Crystal; Case; Theory; Remark; Result
extra O atom at an interstitial site near the amorphous HfO₂/amorphous SiO₂ interface; in amorphous SiO₂, 0.7 Å from interface 2, coordinated by 1 Hf and 1 Si in charge state 0 and by 2 Hf and 1 Si in charge state -2; DFT (r2SCAN); "one site in one model; a metastable level in HSE06; its depth differs with its charge; the same calculation in HSE06 missed its lab check"; -1/-2 CTL referenced to the VBM of amorphous HfO₂ 0.93 eV
oxygen vacancy near the a-HfO₂/a-Al₂O₃ interface; 1.7 Å from interface 2 in a-HfO₂, coordinated by 1 Al and 2 Hf; HISS; "one site in one model; a metastable level in HSE06; the glass itself may hold the carrier; includes a wider rearrangement of the stack; the carrier is trapped on other atoms nearby; not converged with the cell's size; the same calculation in HSE06 missed its lab check"; +1/-1 CTL referenced to the VBM of amorphous HfO₂ 5.54 eV